Calculated properties

1. bare (001) surface of the monoclinic polymorph of ZrO₂, ordered monolayer of the phosphonic acid C6H7O3P (R-PO(OH)2 → RPO3H* + H*, R = phenyl, H* on a surface anion): BEEF-vdW on rev-vdW-DF2 geometries (remark: not checked against measurements; the surface may rebuild to a lower form; a small difference, which magnifies errors; at one density or more, includes a rearrangement of the surface; at one density or more, protons moved, so the layer isn't quite the equation's product) reaction energy per added molecule (on going from 2.48 to 3.73 per nm², negative if favourable) -2.0 eV
2. amorphous oxide with a metal composition of In:Ga:Zn = 2:1:1, Zn atom (neighbours O at 1.82, 1.95, 2.01 and 2.12 Å; nearest metal Ga at 2.83 Å; 3.87 Å from the defect) at interstitial H (charge +1; as a hydroxyl; nearest metals Zn at 2.5 Å, In at 2.5 Å, Ga at 2.7 Å, In at 2.7 Å and In at 2.9 Å): r2SCAN meta-GGA (remark: not checked against measurements; a learned potential made the glass; includes a lasting rearrangement of the glass; without the cell's charged background, about 0.2 eV higher per unit of positive charge; with the core hole its sign may differ) initial-state Zn 1s binding-energy shift (relative to its element's mean in the defect-free film) 0.03 eV, initial-state Zn 1s binding-energy shift (relative to the same atom without the defect) 0.28 eV
3. ferroelectric o-phase (Pca21) ZrO₂ (001) layer between two grounded Ti-terminated TiN (111) contacts, 8 cation planes thick, rock-salt TiN strained to fit the film, abrupt single-domain model, polarization counted from cubic fluorite, with 1/2 O removed and 1/2 F added for each outermost cation at its top interface, polarized toward the top interface: r2SCAN+rVV10 (remark: not checked against measurements) out-of-plane zero-field polarization of the structure in the film's middle (counted from cubic fluorite) 51.2 μC/cm², electric displacement field in the film's middle 50.7 μC/cm², out-of-plane strain in the film's middle (relative to the bulk at the same in-plane lattice) 0.0 %, mean out-of-plane polar cation-anion offset in the bulk 0.29 Å
4. the gas-phase ion-pair formation e⁻ + AsCl2(NEt2) → AsCl(NEt2)⁺ + Cl⁻ + e⁻: CCSD(T)//ωB97X-D3(BJ) (remark: not checked against measurements) thermochemical threshold energy at 0 K 6.34 eV
5. ZnGaInO₄ (space group P2/m, monoclinic), tin–vacancy defect pair (Sn(In)–V(Zn)), ordered cation arrangement, at the In site with 6 O nearest neighbours, mean distance 2.19 Å, net magnetization 1 μB in charge state 0 and 0 μB in charge state -1: HISS (remark: one charge is never the lowest (negative U); such values missed their lab check) emission width at 0 K (electron capture at charge 0) 0.50 eV
6. AlH(CH₃)₂_ad on the RhAl(110) facet terminated by both Al and Rh in the presence of 15.8 preadsorbed aluminum atoms per nm², supercell area of 1.01 nm²: rev-vdW-DF2 (remark: this method missed its lab check on clean surfaces; a bond is so stretched that an adsorbate may be little more than its pieces; the clean surface was searched harder than the layer) change in adsorption energy from the clean surface (positive if weaker) 0.94 eV
7. amorphous Ga-Zn mixed oxide with a molar Ga-to-Zn ratio of 1:1, O atom (bonded to 1 Ga and 2 Zn at 1.82 to 2.00 Å), pristine, quenched model 8: HSE06 on r2SCAN geometries (remark: such values missed their lab check; a learned potential made the glass) quadrupole coupling C_Q of ¹⁷O 5.67 MHz
8. a shorted capacitor of polar (Pca21) ZrO2 (001) between B-ended TiB2(0001) electrodes, 8 cation planes thick, AlB2-type TiB2 strained to fit the film, abrupt single-domain model, polarization counted from cubic fluorite, at the interface that the polarization points away from: r2SCAN+rVV10 (remark: not checked against measurements) areal density of contacts from the film's O to the electrode's B 12.5 per nm², shortest length of contacts from the film's O to the electrode's B 1.47 Å, mean length of contacts from the film's O to the electrode's B 1.52 Å, areal density of contacts from the film's Zr to the electrode's B 16.3 per nm², shortest length of contacts from the film's Zr to the electrode's B 2.66 Å, mean length of contacts from the film's Zr to the electrode's B 2.89 Å
9. clean (110) surface of molybdenum, Br atom (in Br4Ti; bonded to Ti, and to Mo of the surface; one of 2 alike) of reacted TiBr4 (split into Br2Ti (on Mo) and 2 × Br (on Mo)), areal coverage of 0.89 per square nanometer: r2SCAN ΔSCF on r2SCAN+rVV10 geometries (remark: not checked against measurements; other products may be lower) core-level Br 3d5/2 binding-energy shift (relative to Br bonded to Ti in gaseous TiBr4, after adding the adsorbate-free surface's work function) -2.06 eV, initial-state part of the Br 3d5/2 shift (relative to Br bonded to Ti in gaseous TiBr4, after adding the adsorbate-free surface's work function) 0.11 eV, final-state (screening) part of the Br 3d5/2 shift (relative to Br bonded to Ti in gaseous TiBr4, after adding the adsorbate-free surface's work function) -2.17 eV
10. ZrHfO₄ (space group Pc, monoclinic), fluorine–fluorine defect pair (F(O)–F(O)), polar orthorhombic phase, Hf and Zr in alternate (001) planes, charge -1, spin 1/2, on the O site with 1 Hf and 2 Zr at a mean 2.11 Å and the O site with 1 Hf and 2 Zr at a mean 2.11 Å, about C1 symmetry, nucleus: Hf with 7 O at 2.04 to 2.26 Å, 5.79 Å from the atom with the most spin: PBEsol on HSE06 geometries (remark: hardly checked against measurements for such a metal; this charge is never the stable one; the isotropic part lacks core polarization) isotropic ¹⁷⁷Hf hyperfine coupling a 22.3 MHz, axial ¹⁷⁷Hf hyperfine coupling b (A∥ = a + 2b) 0.57 MHz
11. reaction Rh(acac)(cod)* → Rh(CH3C(O)CHC(CH2)O)(cod)* + H* on Rh(211) precovered with 7.9 NH per nm², 1.78 nm² cell, acac: acetylacetonate, cod: 1,5-cyclooctadiene: RPBE//rev-vdW-DF2 (remark: the clean surface was searched harder than the layer; it binds differently on the clean surface) energy of the transition state less that on the clean surface, both relative to the gas 1.42 eV
12. ZrB₂ (space group P6/mmm, hexagonal), iridium diffusing interstitially: optB86b-vdW on r2SCAN geometries (remark: not checked against measurements; may not be converged with the cell's size) solution energy at the highest saddle (against bulk Ir) 11.34 eV